[RPBE//r²SCAN+rVV10] AlN(0001) surface with three quarters of its outermost Al atoms capped by OH and the remainder by H2O, etch step *Al + *OH + HCl(g) + H2O(g) → *Al-Cl + H2O(g) + H2O(g) (HCl turning OH into H2O, with H2O as the proton's relay), 1.00 nm² supercell (remark: not checked against measurements; a higher saddle may lie on the way; a lower path may exist; other bonds change too; the polar slab has an unscreened field; the saddle covers only a later part of the step; the surface is metastable, as it has a lower form): energy barrier measured from the path's initial state = 0.94 eV, ETS (relative to separated reactants) = 0.42 eV